Simulation summary

At the r²SCAN with HSE06 band edges level, ZnSe(001) contacted by Pb (remark: this method failed a lab check: a barrier's change between two contacts on one III–V crystal; this method failed a lab check: a barrier's change between two nitrides or other such compounds on Si or Ge) shows an n-type Schottky barrier height of 1.02 eV and a p-type Schottky barrier height of 1.27 eV. In experiments on Pb on ZnSe, the Schottky barrier for electrons is 1.16 eV (300 K, n-type). According to r²SCAN+rVV10 with HSE06 band edges, Nb2Se3(10-1) [P21/m] on a HfO2(010) [Pbca] substrate, fit 2 (remark: this method failed a lab check: a barrier's change between two metals on one substrate) has an n-type Schottky barrier height of 2.29 eV and a p-type Schottky barrier height of 3.71 eV. At the r²SCAN+rVV10 with HSE06 band edges level, LaRh(010) [Cmcm] on a SnO2(110) [P42/mnm] substrate (remark: this method failed a lab check: a barrier's change between two metals on one substrate) shows an n-type Schottky barrier height of -0.233 eV and a p-type Schottky barrier height of 3.09 eV. According to r²SCAN+rVV10 with HSE06 band edges, α-In2Se3 monolayer (octahedral In down) contacted by Au(100) (remark: this method failed a lab check: a barrier's change between two contacts, against spectra) has an n-type Schottky barrier height of -0.437 eV and a p-type Schottky barrier height of 1.97 eV. According to r²SCAN+rVV10 with HSE06 band edges, LaMg3(111) [Fm-3m] on an AlF3(0001) [R-3c] substrate (remark: this method failed a lab check: a barrier's change between two metals on one substrate) has an n-type Schottky barrier height of 2.36 eV and a p-type Schottky barrier height of 8.38 eV. At the r²SCAN+rVV10 with HSE06 band edges level, TiN(100) [Fm-3m] on a BaZrO3(100) [Pm-3m] substrate (remark: this method failed a lab check: a barrier's change between two metals on one substrate) shows an n-type Schottky barrier height of 0.412 eV and a p-type Schottky barrier height of 4.27 eV. At the r²SCAN+rVV10 with HSE06 band edges level, ScSe(100) [Fm-3m] on a Sb2S3(100) [Pnma] substrate (remark: this method failed a lab check: a barrier's change between two metals on one substrate) shows an n-type Schottky barrier height of 0.111 eV and a p-type Schottky barrier height of 1.67 eV. According to r²SCAN+rVV10 with HSE06 band edges, β-gallia-structured Ga2O3(100) with an In(101) overlayer has an n-type Schottky barrier height of 0.306 eV. At the r²SCAN+rVV10 with HSE06 band edges level, Fm-3m ZrN(100) on I4/mmm BaO2(001) (remark: this method failed a lab check: a barrier's change between two metals on one substrate) shows an n-type Schottky barrier height of 1.71 eV and a p-type Schottky barrier height of 2.15 eV. According to r²SCAN+rVV10 with HSE06 band edges, MoSe2 monolayer contacted by 1T-TaS2 (remark: this method failed a lab check: a barrier's change between two contacts, against spectra) has an n-type Schottky barrier height of 1.23 eV and a p-type Schottky barrier height of 0.573 eV. At the r²SCAN+rVV10 with HSE06 band edges level, Nb5Se4(100) [I4/m] on an InP(110) [F-43m] substrate (remark: this method failed a lab check: a barrier's change between two metals on one substrate) shows an n-type Schottky barrier height of 0.371 eV and a p-type Schottky barrier height of 1.01 eV. According to r²SCAN+rVV10 with HSE06 band edges, W2C(010) [Pbcn] on a ZnS(110) [F-43m] substrate (remark: this method failed a lab check: a barrier's change between two metals on one substrate) has an n-type Schottky barrier height of 1.07 eV and a p-type Schottky barrier height of 2.33 eV. At the r²SCAN with HSE06 band edges level, YAs on Ga2AsSb(001) (remark: this method failed a lab check: a barrier's change between two contacts on one III–V crystal; this method failed a lab check: a barrier's change between two nitrides or other such compounds on Si or Ge) shows an n-type Schottky barrier height of 0.308 eV and a p-type Schottky barrier height of 0.103 eV. At the r²SCAN with HSE06 band edges level, BP(001) contacted by Yb (remark: this method failed a lab check: a barrier's change between two contacts on one III–V crystal; this method failed a lab check: a barrier's change between two nitrides or other such compounds on Si or Ge) shows an n-type Schottky barrier height of 0.770 eV and a p-type Schottky barrier height of 1.18 eV. According to r²SCAN+rVV10 with HSE06 band edges, ZrTe2(0001) [P-3m1] on an AlGa3N4(010) [Cm] [wurtzite (11-20)] substrate (remark: this method failed a lab check: a barrier's change between two metals on one substrate) has an n-type Schottky barrier height of 2.27 eV and a p-type Schottky barrier height of 1.46 eV. At the r²SCAN+rVV10 with HSE06 band edges level, Ni2Si(001) [Pnma] on a TeO3(10-11) [R-3c] substrate (remark: this method failed a lab check: a barrier's change between two metals on one substrate) shows an n-type Schottky barrier height of -0.335 eV and a p-type Schottky barrier height of 3.48 eV.